indium nitride, Nb replacing In | DD-RSH-CAM | d_NN(Nb–N) at q = +2 1.95 Å | displacement of Nb from the lattice site in charge state +2 0.01 Å